Within r2SCAN shifted to the HSE06 gap, CsBa2Cr2H11 (I4/mmm) is found to have an ordinary refractive index at 589 nm of 1.85 and a n (E ∥ c, λ = 589 nm) of 1.84.